Simulation summary

1. SrZrSO₆ in P312: DFT (PBEsol) (remark: doubtful) hole mass (harmonic mean over directions) 3.408 m_e